Simulation summary

At the r²SCAN level, a neutral H interstitial in cubic Y₂ZnIn in Fm3̄m (32-atom supercell) shows a mean density of states in a window of roughly ±0.4 eV centred on EF of 0.568 states/eV per atom.
According to HSE06, a neutral Ag vacancy in trigonal AgZn₇Ga₄ in P3̄m1 (48-atom supercell) has a mean density of states in a window of roughly ±0.4 eV centred on EF of 0.280 states/eV per atom.
According to optB88-vdW, Ni substituting for Al in θ-Al2Cu in I4/mcm (25% Ni) has a mean density of states in a window of roughly ±0.4 eV centred on EF of 0.409 states/eV per atom.
At the HISS level, TiRhPtAu in I-4m2 shows a mean density of states in a window of roughly ±0.4 eV centred on EF of 0.328 states/eV per atom.
At the r²SCAN level, a neutral H interstitial in tetragonal Zr₄GaSb in P4/mcc (24-atom supercell) shows a mean density of states in a window of roughly ±0.4 eV centred on EF of 0.568 states/eV per atom.
At the N12 level, Ti substituting for Zr (next to 4 Hf, 4 Zn and 4 Zr) in tetragonal HfZr₄Zn₃ in P4/mmm (substitution level 1/16) shows a mean density of states in a window of roughly ±0.4 eV centred on EF of 0.853 states/eV per atom.
According to GFN1-xTB (tight binding), a neutral Mo interstitial in NbMo3S2Se6 in P3m1 (36-atom cell) has a mean density of states in a window of roughly ±0.4 eV centred on EF of 0.480 states/eV per atom.
According to GAM, Au2CuZrTe4 in Fmm2 has a mean density of states in a window of roughly ±0.4 eV centred on EF of 0.602 states/eV per atom.
At the HSE06 level, In substituting for Ge (site 2 of 3) in orthorhombic La₂Pd₃ZnGe₄ in C222 (substitution level 1/12) shows a mean density of states in a window of roughly ±0.4 eV centred on EF of 0.330 states/eV per atom.
At the optPBE-vdW level, Zn substituting for Al in orthorhombic HfRhAl in Pnma (substitution level 1/8) shows a mean density of states in a window of roughly ±0.4 eV centred on EF of 0.486 states/eV per atom.
At the rVV10 level, Sb substituting for Te (next to 1 Ti and 2 Zr) in monoclinic HfZr₂TiTe₈ in P2/m (substitution level 1/16) shows a mean density of states in a window of roughly ±0.4 eV centred on EF of 0.404 states/eV per atom.
According to r²SCAN, Al8N4As3P in Cm has a mean density of states in a window of roughly ±0.4 eV centred on EF of 0.040 states/eV per atom and an alloy formation enthalpy from the Pmn21 parent compounds Al₂NP and Al₂NAs of 2.463 meV atom⁻¹.
At the PBEsol level, a neutral H interstitial in rhombohedral Y₈Si₃Te₃Se in R3̄m (30-atom supercell) shows a mean density of states in a window of roughly ±0.4 eV centred on EF of 0.396 states/eV per atom.
At the PBEsol level, rhombohedral HfZr₃Se₆ in R3 shows a mean density of states in a window of roughly ±0.4 eV centred on EF of 0.452 states/eV per atom and an alloy formation enthalpy from the R3̄ parent compounds Hf₂Se₃ and Zr₂Se₃ of -0.019 meV atom⁻¹.
According to optPBE-vdW, Sn substituting for Co in D019 WCo3 in P63/mmc (1 in 18) has a mean density of states in a window of roughly ±0.4 eV centred on EF of 0.945 states/eV per atom, a cell spin magnetic moment of 0.035 μ_B and a largest atomic spin magnetic moment of 0.007 μ_B.
At the PBEsol level, a neutral Se vacancy in rhombohedral YScAsSe in R3m (52-atom supercell) shows a mean density of states in a window of roughly ±0.4 eV centred on EF of 0.490 states/eV per atom.